Computed values

At the r2SCAN level, an extra C atom in amorphous Ta50C25N25 (in one cell, at the most stable site, with nearby atoms Ta 2.07, Ta 2.28, Ta 2.31, Ta 2.35, Ta 2.44 Å away) (remark: a most stable site has a host atom moved to another place, and a lower one may have been missed; a learned potential made the glass) shows an AIM charge of C of -1.72 e, an approximate volume change per added C atom of 0.7 Å^3 and a maximum host-atom displacement d_max (found for nitrogen) of 3.62 Å.
At the r²SCAN on r²SCAN+rVV10 geometries level, a C atom (bonded to 3 H and N) of intact adsorbed HNEtMe on bare Mo(110) (coverage 0.89 per nm²) shows an atoms-in-molecules (AIM) charge on C in the ground state of 0.31 e, an atoms-in-molecules (AIM) charge on C with the core vacancy present and its charge counted of -0.82 e and an adsorbate Bader electron gain in the core-hole state (overstates charge transfer) of 0.40.